Calculated properties

| compound | theory | shortest bond from adsorbate Zn to surface Ir [Å] | Zn-C bond length within the adsorbate [Å] | C-H bond length within the adsorbate [Å] | C-C bond length within the adsorbate [Å] |
|---|---|---|---|---|---|
| Zn(C₂H₅)* on Ir(111) | rev-vdW-DF2 | 2.62 | 1.97 | 1.10 | 1.53 |